Simulation summary

| Formula | Space group | Functional | Result |
|---|---|---|---|
| Hf3Ni2Pt2As4 | Pm | r2SCAN meta-GGA | mean Bader effective charge Q_B of Hf 1.75 e; mean Bader effective charge Q_B of Ni -0.21 e; mean Bader effective charge Q_B of Pt -0.94 e; mean Bader effective charge Q_B of As -0.74 e |
| Ba2CuAu6In | C2/m | r2SCAN meta-GGA | mean Bader effective charge Q_B of Ba 1.43 e; mean Bader effective charge Q_B of Cu 0.25 e; mean Bader effective charge Q_B of Au -0.62 e; mean Bader effective charge Q_B of In 0.63 e |